First-principles data

Q: What does r2SCAN give for Hf4N3S (space group P6_3/mmc)?
A: The unscreened Drude ħω_p is 4.55 eV, the lowest unscreened intraband plasma energy over electric-field directions is 3.65 eV, the lowest-energy plasmon is 19.50 eV, the Q_LSP (−ε′/ε″) at 633 nm is 0.43, the fraction of incident sunlight absorbed by an opaque specimen is 31 % and the visible light transmittance of a 10 nm film is 18 %.

Q: What does r2SCAN shifted to the HSE06 gap give for AgPdTi2F11 (space group C2/m)?
A: The long-wavelength limit of the optical refractive index n∞ is 1.72, the high-frequency dielectric constant is 2.95, the real part of the complex refractive index at 589 nm is 1.77, the Δn(λ → ∞) is 0.120, the birefringence at 589 nm is 0.168 and the Abbe value is 13.